DFT results

According to a collision-limit estimate on r2SCAN-D4//PBE0-D3(BJ), the gas-phase reaction Si(SiCl3)(NMe2)3 → Si(NMe2)3 + SiCl3 (remark: not checked against measurements) has a log10 of an upper bound on the high-pressure rate constant in s⁻¹ at 200 °C of -15.0, a log10 of an upper bound on the high-pressure rate constant in s⁻¹ at 300 °C of -8.8 and a log10 of an upper bound on the high-pressure rate constant in s⁻¹ at 400 °C of -4.5.

According to ωB97M-V//ωB97X-D3(BJ), SiFBrI⁺ formation from gas-phase SiFBrI$_2$ (e⁻ + SiFBrI$_2$ → SiFBrI⁺ + I + 2e⁻) (remark: not checked against measurements) has a thermochemical threshold at 0 K of 10.69 eV.